Crystal; Case; Functional; Remark; Result
α-cristobalite SiO2(101) with 4.9 Q³ silanols/nm²; "N atom (in C6H16HfN2; bonded to 2 C and Hf; one of 2 alike) of the adsorbed product of the step O-H* + O-Hf(NEtMe)3* → (O)2Hf(NEtMe)2* + HNEtMe (earlier: Hf(NEtMe)4 binds at O-H and loses NEtMe as HNEtMe), adsorbed at a surface density of 0.61 × 10¹⁴ per cm²"; HSE06 ΔSCF on r2SCAN+rVV10 geometries; "not checked against measurements; the product may have lower forms"; core-level N 1s binding-energy shift (relative to N bonded to 2 C and Hf in gaseous Hf(NEtMe)4) 0.61 eV
hydroxylated monoclinic HfO2(-111) surface (2.3 terminal OH/nm², 2.3 bridging OH/nm²); N atom (bonded to 2 C and Si, and to Hf of the surface) of intact adsorbed SiMe3(NMe2), adsorbed at a surface density of 0.76 × 10¹⁴ per cm²; PBEsol ΔSCF on r2SCAN+rVV10 geometries; not checked against measurements; core-level N 1s binding-energy shift (relative to N bonded to 2 C and Si in gaseous SiMe3(NMe2)) 0.35 eV
β-trisilicon tetranitride; (V_Si + V_N) complex, charge -3, on the N site with 3 Si at 1.73 Å, atom: N with 2 Si at 1.61 to 1.62 Å, 1.9 Å from the defect; PBEsol ΔSCF on r2SCAN geometries; such values missed their lab check; "core-level N 1s binding-energy shift (relative to the same site in the perfect crystal) -3.90 eV; core-level N 1s binding-energy shift (relative to the mean over N's sites in the perfect crystal) -3.80 eV"
sinoite (disilicon dinitride oxide); Zn_Si defect, charge -2, atom: N with 2 Si at 1.65 Å and 1 Zn at 1.95 Å, 2.0 Å from the defect; r2SCAN ΔSCF; such values missed their lab check; "core-level N 1s binding-energy shift (relative to the perfect crystal) -2.81 eV; initial-state part of the N 1s shift (relative to the perfect crystal) -2.67 eV; final-state (screening) part of the N 1s shift (relative to the perfect crystal) -0.14 eV"
Ru(0001), with a full layer of H in fcc hollows; N atom (bonded to O, and to 3 Ru of the surface) of intact adsorbed NO, coverage 0.99 per nm²; RPBE ΔSCF on r2SCAN+rVV10 geometries; "not checked against measurements; a bond of the surface opens"; core-level N 1s binding-energy shift (relative to N bonded to 3 H in gaseous NH3, after adding the adsorbate-free surface's work function) -0.76 eV
Mo(110), with half a layer of O in threefold hollows (2×1); "N atom (in N2; bonded to N, and to Mo of the surface) of reacted N2O (split into N2 (on Mo) and O (on Mo)), coverage 0.89 per nm²"; RPBE ΔSCF on r2SCAN+rVV10 geometries; "not checked against measurements; other products may be lower"; core-level N 1s binding-energy shift (relative to N bonded to N in gaseous N2O, after adding the adsorbate-free surface's work function) -3.32 eV
bare Si(100), with buckled dimers (p(2×2)); "N atom (in C4H10N; bonded to 2 C, and to Si of the surface) of reacted SiH3(NEt2) (split into SiH3 (on Si) and C4H10N (on Si)), coverage 0.85 per nm²"; HSE06 ΔSCF on r2SCAN+rVV10 geometries; "not checked against measurements; other products may be lower"; core-level N 1s binding-energy shift (relative to N bonded to 2 C and Si in gaseous SiH3(NEt2)) -1.04 eV
wurtzite gallium(III) nitride; Sn_Ga defect, charge +1, atom: N with 3 Ga at 1.97 Å and 1 Sn at 2.05 Å, 2.1 Å from the defect; PBEsol ΔSCF on r2SCAN geometries; such values missed their lab check; core-level N 1s binding-energy shift (relative to the perfect crystal) 0.71 eV
w-aluminium nitride; Ir_Al defect, charge +2, atom: N with 1 Ir at 1.93 Å and 3 Al at 1.95 Å, 1.9 Å from the defect; HSE06 ΔSCF on r2SCAN geometries; such values missed their lab check; core-level N 1s binding-energy shift (relative to the perfect crystal) 2.25 eV